Calculated properties

Formula & Space group & Case & Functional & Remark & Result \\
\hline
hexagonal YHBrI & P63mc, hexagonal & S_Br center, sublattice concentration 1/8 & SCAN+rVV10 & doubtful: the moment doesn't fit the electron count, so bands are partly filled on this k-mesh & net magnetic moment of the simulation cell (spin only) 0.889 μB; highest spin magnetic moment among all atomic sites 0.174 μB \\
C15 TiCo2 & Fd-3m, cubic & Ca_Ti center, sublattice concentration 1/8 & r2SCAN & - & a 6.637 Å; average nearest-neighbor distance at the 16-coordinate dopant site 2.871 Å; lattice volume change on a per-atom basis 2.694 % \\
hexagonal TiNbGe & P-62m, hexagonal & - & MACE-MPA-0 (machine-learned potential) & - & shear modulus (VRH average) 96.45 GPa; E_VRH 246.3 GPa; C11 296.4 GPa; C12 121.0 GPa; C13 135.5 GPa; C33 278.6 GPa \\
monoclinic PtV2Se6 & C2/m, monoclinic & neutral v_Se center (next to 3 V), 27-atom supercell, referenced to the pure elements & rVV10 & - & formation energy E_f 1.51 eV \\
Ag2Co2TeO6 & C2/m & - & PBEsol & - & electronic DOS in a window of about ±0.4 eV centered on the Fermi energy 0.542 states/eV per atom; spin polarization near EF -67.70 %; highest spin magnetic moment among all atomic sites 2.539 μB \\
ScCo6Ge6 & P6/mmm & (10-11) surface, 11.3 Å film & r2SCAN+rVV10 & - & electronic DOS in a window of about ±0.2 eV centered on the Fermi energy 0.612 states/eV per atom \\
orthorhombic MnFeGe & Pmmn, orthorhombic & (010) facet, 3.8 Å thick & PBEsol+DMFT & - & largest screened d-shell local moment in the paramagnetic phase 3.803 μB; maximum instantaneous local moment of a d shell 3.904 μB \\
monoclinic Sc3SiSe2 & C2/c, monoclinic & - & HSEsol & - & electronic DOS in a window of about ±0.4 eV centered on the Fermi energy 0.260 states/eV per atom \\
tetragonal Ir4Ni5 & I4/mmm, tetragonal & - & r2SCAN+rVV10 & - & electronic DOS in a window of about ±0.2 eV centered on the Fermi energy 1.451 states/eV per atom \\
tetragonal BaRhPdSb2 & P4/nmm, tetragonal & (100) facet, 9.4 Å thick & r2SCAN & - & work function Φ 3.82 eV \\
tetragonal Ca2Pt3AgGe4 & P-4m2, tetragonal & neutral V_Ca center, 30-atom supercell, referenced to the pure elements & PET-MAD-S 1.6 (machine-learned potential) & - & formation energy E_f 3.58 eV \\
hexagonal La3TiSb5 & P63/mcm, hexagonal & Ga_Sb center (8-fold site), sublattice concentration 1/20 & HSE06 & - & electronic DOS in a window of about ±0.4 eV centered on the Fermi energy 0.298 states/eV per atom \\